First-principles data

r2SCAN run on trigonal erbium oxysulfide (Er2O2S) (space group #164) finished: mean electron effective mass = 0.67 m_e
r2SCAN run on tetragonal Y2PdAu3Ga4 (space group #115) finished: resistivity times mean free path along worst axis = 17.8 ×10⁻¹⁶ Ω m²
r2SCAN run on monoclinic Ca3Al2Ge2 (space group #12) finished: electrons per atom (filled shells, Al 3p) = 2.7, band centre from the Fermi level (filled shells, Al 3p) = -2.46 eV, electrons per atom (filled shells, Ge 4s) = 1.6, band centre from the Fermi level (filled shells, Ge 4s) = -8.24 eV, electrons per atom (filled shells, Ge 4p) = 3.6, band centre from the Fermi level (filled shells, Ge 4p) = -2.08 eV
r2SCAN run on MgPt2Si2 (space group C2/m) (remark: metallic, and in good metals electrons carry most of the heat) finished: electronic thermal conductivity by Wiedemann Franz at 300 K = 31 W/(m K), bulk over shear modulus = 2.46, longitudinal sound speed = 4.89 km/s, transverse sound speed = 2.51 km/s, mean sound speed = 2.81 km/s, Debye temperature = 329 K, minimum lattice thermal conductivity = 0.85 W/(m K)
r2SCAN run on monoclinic K3Sr2RuO6 (space group #12) finished: volume = 16.0 Å³/atom
r2SCAN run on trigonal Ti5Mn4 (space group #164) (remark: metallic, and in good metals electrons carry most of the heat) finished: bulk over shear modulus = 1.47, longitudinal sound speed = 5.11 km/s, transverse sound speed = 3.05 km/s, mean sound speed = 3.38 km/s, Debye temperature = 410 K, minimum lattice thermal conductivity = 1.0 W/(m K)
r2SCAN run on cubic Hf4Ru7Si6 (space group #229) finished: reflectance (450 nm) = 54 %, reflectance (550 nm) = 58 %, reflectance (633 nm) = 49 %, reflectance (650 nm) = 49 %
r2SCAN run on monoclinic NaAlNpO5 (space group #15) finished: formation energy = -2.91 eV/atom
r2SCAN run on VIrAl2 (space group Fm-3m) finished: colour CIELAB (L*) = 63, colour CIELAB (a*) = -2, colour CIELAB (b*) = -8, colour CIELAB (C*) = 8
r2SCAN run on tetragonal Ni2RhAl3 (space group #123) finished: shear modulus = 92.6 GPa, Young's modulus = 239 GPa, Poisson ratio = 0.29, density = 6.80 g/cm³, hydrostatic bulk modulus = 189 GPa, universal anisotropy index = 1.0
r2SCAN run on tetragonal VPd2Pt9 (space group #123) finished: states at Fermi level with spin-orbit coupling = 1.25 per eV per atom
r2SCAN run on LaTh3N4 (space group Cmmm) finished: nearest neighbours (Th–N) = 2.51 Å, nearest neighbours (La–N) = 2.68 Å
r2SCAN run on hexagonal Sc3RhGa5 (space group #189) finished: plasma frequency = 3.29 eV, rms Fermi velocity = 4.99 ×10⁵ m/s, resistivity times mean free path = 23.6 ×10⁻¹⁶ Ω m², lowest plasma frequency = 3.28 eV, highest plasma frequency = 3.31 eV, resistivity times mean free path along best axis = 22.9 ×10⁻¹⁶ Ω m²
r²SCAN+U run on orthorhombic MgInMoO4 (space group #74) finished: shear modulus = 58.4 GPa, Young's modulus = 155 GPa, Poisson ratio = 0.33, density = 5.69 g/cm³, hydrostatic bulk modulus = 150 GPa, universal anisotropy index = 0.16
r2SCAN run on tetragonal Y5Co2Zn (space group #140) finished: log moment slope with log volume = 2.57, hydrostatic bulk modulus = 51.7 GPa
r2SCAN run on cubic Hf2Fe (space group #227) finished: mean Bader basin volume (Hf) = 17.5 Å³, mean Bader basin volume (Fe) = 19.7 Å³
r²SCAN shifted to the HSE06 gap run on tetragonal CsNa2TcO4 (space group #121) finished: refractive index at long wavelengths = 1.80, electronic permittivity = 3.26, refractive index at 589 nm = 1.86, birefringence at long wavelengths = 0.014, birefringence at 589 nm = 0.025, Abbe number = 16
r²SCAN+rVV10 run on monoclinic Cs5H3At2 (space group #12) finished: electron density of states mass = 0.78 m_e, effective density of conduction states at 300 K = 1.7e+19 per cm³, distance to the next conduction band = 0.28 eV, hole mass = 5.6 m_e, hole density of states mass = 6.0 m_e, effective density of valence states at 300 K = 3.7e+20 per cm³
r2SCAN run on trigonal NaGa3O2F6 (space group #164) finished: mean electron effective mass = 0.51 m_e
r2SCAN run on Y2Rh3PtSi4 (space group P-4m2) finished: mean Bader charge (Y) = 1.79 e, mean Bader charge (Rh) = -1.44 e, mean Bader charge (Pt) = -1.45 e, mean Bader charge (Si) = 0.55 e
r2SCAN run on monoclinic copper(II) tantalate (CuTa2O6) (space group #12) finished: gap slope with pressure = -1.2 meV/GPa, calculated gap slope with log volume = 0.15 eV, calculated least direct gap slope with log volume = 0.05 eV, log moment slope with log volume = 0.08, hydrostatic bulk modulus = 125 GPa
r²SCAN+U+rVV10 run on Na6MnBr6Cl2 (space group Fm-3m) finished: nearest neighbours (Mn–Br) = 2.72 Å, nearest neighbours (Na–Cl) = 2.88 Å
r²SCAN with spin–orbit coupling run on BaMnSnF6 (space group P3) finished: magnetic anisotropy constant = 0.016 MJ/m³, magnetic anisotropy energy = 0.014 meV per magnetic atom
r²SCAN+rVV10 run on triclinic Ag2CdIBr3 (space group #1) finished: energy above hull = 73 meV/atom, cohesive energy = 2.52 eV/atom, density = 5.20 g/cm³, formation energy with spin-orbit coupling = -0.570 eV/atom
r2SCAN run on orthorhombic FeRh6Ga5 (space group #65) finished: electrons per atom (filled shells, Ga 4p) = 2.1, band centre from the Fermi level (filled shells, Ga 4p) = -4.79 eV
r2SCAN run on orthorhombic Pd14PtIn (space group #38) finished: mean Bader charge (Pd) = -0.04 e, mean Bader charge (Pt) = -0.38 e, mean Bader charge (In) = 0.94 e
HSE06 run on monoclinic Cs5I3Br2 (space group #12) finished: calculated least direct gap = 4.96 eV, calculated band gap with spin-orbit coupling = 4.63 eV, calculated least direct gap with spin-orbit coupling = 4.63 eV
r²SCAN+U run on monoclinic SrLaCoRuO6 (space group #7) finished: field gradient Vzz (Ru) = 1.15 ×10²¹ V/m², field gradient's asymmetry (Ru) = 0.18, quadrupole coupling size (Ru) = 12.8 MHz, highest NQR line (Ru) = 3.82 MHz
r2SCAN run on trigonal RbLiSiF6 (space group #149) finished: quadrupole coupling size (Li) = 0.043 MHz, highest NQR line (Li) = 0.022 MHz, field gradient Vzz (Si) = 0.045 ×10²¹ V/m², field gradient's asymmetry (Si) = 0.00, field gradient Vzz (F) = 11.4 ×10²¹ V/m², field gradient's asymmetry (F) = 0.12
r2SCAN run on CaBi2O4 (space group Fdd2) finished: shear modulus = 28.2 GPa, Young's modulus = 76.0 GPa, Poisson ratio = 0.35, density = 7.49 g/cm³, hydrostatic bulk modulus = 82.0 GPa, universal anisotropy index = 1.4
r²SCAN+U run on rhombohedral Ba4NiO6 (space group #167) finished: mean electron effective mass = 5.10 m_e
r2SCAN run on rhombohedral YMg2Zn9 (space group #166) finished: unscreened plasma energy of free electrons = 4.82 eV, least unscreened plasma energy over polarisations = 4.52 eV, lowest plasmon = 12.37 eV, plasmonic quality −ε1/ε2 at 633 nm = 0.20, sunlight absorbed by an opaque piece = 32 %, daylight through a 10 nm film = 12 %